compound; symmetry; method; remark; ω_max(Γ) [cm^-1]
Ti6CrNi5; Cmmm, no. 65; GGA-PBEsol; without LO-TO splitting; 315